Calculated properties

1. IrPCl2 (P3m1), 193Ir Mössbauer spectrum: r²SCAN+rVV10 quadrupole splitting (Ir) -0.86 mm/s, field gradient Vzz (Ir) -5.57 ×10²¹ V/m², field gradient's asymmetry (Ir) 0.00
2. Y<sub>3</sub>IrAgAuIn<sub>3</sub> (#174), 197Au nuclear gamma resonance (NGR) spectrum: r²SCAN quadrupole splitting (Au) 3.41 mm/s, field gradient Vzz (Au) 32.1 ×10²¹ V/m², field gradient's asymmetry (Au) 0.00
3. Y<sub>8</sub>Pd<sub>2</sub>Au (#12), 197Au nuclear gamma resonance (NGR) spectrum: r²SCAN quadrupole splitting (Au) 0.65 mm/s, field gradient Vzz (Au) 5.35 ×10²¹ V/m², field gradient's asymmetry (Au) 0.99
4. La<sub>8</sub>IrGe<sub>2</sub> (#12), 193Ir nuclear gamma resonance (NGR) spectrum: r²SCAN quadrupole splitting (Ir) 1.85 mm/s, field gradient Vzz (Ir) 10.5 ×10²¹ V/m², field gradient's asymmetry (Ir) 0.96
5. Nb2Ir2InBi (I-42d), 193Ir Mössbauer spectrum: r²SCAN quadrupole splitting (Ir) -2.09 mm/s, field gradient Vzz (Ir) -12.0 ×10²¹ V/m², field gradient's asymmetry (Ir) 0.90
6. Y<sub>3</sub>Ir<sub>2</sub>Si<sub>3</sub> (#63), 193Ir nuclear gamma resonance (NGR) spectrum: r²SCAN quadrupole splitting (Ir) 2.33 mm/s, field gradient Vzz (Ir) 14.0 ×10²¹ V/m², field gradient's asymmetry (Ir) 0.70
7. YIrCuSi<sub>2</sub> (#119), 193Ir nuclear gamma resonance (NGR) spectrum: r²SCAN quadrupole splitting (Ir) -2.21 mm/s, field gradient Vzz (Ir) -14.3 ×10²¹ V/m², field gradient's asymmetry (Ir) 0.00
8. Cs4Au3 (I-43d), 197Au Mössbauer spectrum: r²SCAN quadrupole splitting (Au) -0.08 mm/s, field gradient Vzz (Au) -0.77 ×10²¹ V/m², field gradient's asymmetry (Au) 0.00